According to r²SCAN, Ag2FeGeS4 (I-4) (at 300 K) has a cubic anharmonic force as a percentage of the harmonic force at classical thermal displacements of 22, a % of heat-carrying phonon scattering from 4ph processes of 30 and a tunnelling contribution as a percentage of thermal conductivity of 15.